Simulation summary

monoclinic MnWO4 (manganese(II) tungstate) in P2/c; HSE06 (on a learned potential's structures, which DFT didn't relax again where its forces were small, with any size correction from that potential's own relaxations, and in HSE06's lattice); copper interstitial migration energy along the most favorable pathway (HSE06) 0.211 eV
tetragonal WAg2Se4 in I-42m, neutral W vacancy (VW); r2SCAN+rVV10; net moment change per monovacancy (ΔM_vac) 0.00 μ_B
cubic MnRb2H6 in Fm-3m; r2SCAN+rVV10; volume per atom 16.6 Å^3/atom
tetragonal Ag2Pd5Mg in I4/mmm, (114) surface plane; r2SCAN; work function φ 4.72 eV